{"compound": "amorphous SiO₂ bearing 4.1 silicon-bound CH₃ groups per square nanometer", "system": "N atom (in a molecule with no bond to the surface; bonded to 2 H and C) of intact adsorbed aniline, coverage 0.69 per nm²", "method": "PBEsol ΔSCF on r²SCAN+rVV10 geometries", "remark": "its lab check passed, but had no case like this; one small patch, and a learned potential made the glass", "N 1s core-level binding energy (CLBE, from the surface's pre-adsorption vacuum level, aligned to one measured peak) [eV]": 403.60}
{"compound": "β-Si₃N₄ (0001) facet functionalized with NH₂ at 6.0/nm² and NH at 6.0/nm²", "system": "surface N atom (bonded to H and Si, and to Hf of the adsorbate; donating an H bond to N; level with the adsorbate-free surface's top heavy atom) beside the adsorbed product of the step N-Hf(C5H5)(NMe2)2* + NH3 → N-Hf(C5H5)(NH2)(NMe2)* + HNMe2 (earlier: HfCp(NMe2)3 binds at N-H and loses NMe2 as HNMe2), coverage 0.67 per nm²", "method": "PBEsol ΔSCF on r²SCAN+rVV10 geometries", "remark": "its lab check passed, but had no case like this; the product may have lower forms", "N 1s core-level binding energy (CLBE, from the surface's pre-adsorption vacuum level, aligned to one measured peak) [eV]": 400.48, "N 1s BE shift from the substrate signal [eV]": -0.08}
{"compound": "hydroxylated monoclinic HfO₂(-111) surface (2.3 terminal OH/nm², 2.3 bridging OH/nm²)", "system": "N atom (in C7H12HfNO; bonded to 2 C and Hf, and to Hf of the surface) of the adsorbed product of the step O-Hf(C5H5)(NMe2)2* + H2O → O-Hf(C5H5)(NMe2)(OH)* + HNMe2 (earlier: HfCp(NMe2)3 binds at O-H and loses NMe2 as HNMe2), coverage 0.76 per nm²", "method": "PBEsol ΔSCF on r²SCAN+rVV10 geometries", "remark": "its lab check passed, but had no case like this; the product may have lower forms", "N 1s core-level binding energy (CLBE, from the surface's pre-adsorption vacuum level, aligned to one measured peak) [eV]": 403.27}
{"compound": "Ru(0001), with a full layer of H in fcc hollows", "system": "N atom (in C10H31N5Ta, which has no bond to the surface; bonded to H, 2 C and Ta) of reacted Ta(NMe2)5 (turned into C10H31N5Ta (with H from the slab, with no bond to the surface)), coverage 0.99 per nm²", "method": "RPBE ΔSCF on r²SCAN+rVV10 geometries", "remark": "its lab check passed, but had no case like this; other products may be lower; the hole is probably overscreened in this small cell; a charge-transfer final state, so the main line may lie higher", "N 1s binding energy (referenced to the Fermi level, calibrated to one measured line) [eV]": 400.78}